When SnO2 (P42/mnm) with Br on 1.04% of the O sites (5.7×10²⁰ cm⁻³) (periodic array of neutral dopants, at the undoped r2SCAN lattice, site symmetry mm2) is calculated with DFT (r2SCAN) (remark: not checked against measurements; another form is close in energy, and other methods may prefer it), the c-axis lattice strain upon cell relaxation is 0.373 %, the relative change in lattice parameter perpendicular to c at zero stress is 0.482 %, the lattice strain Δa/a_0 normalised by the number of dopant atoms per unit volume is 7.75 Å3 and the computed band gap change due to dopant-induced lattice strain alone is -0.152 eV.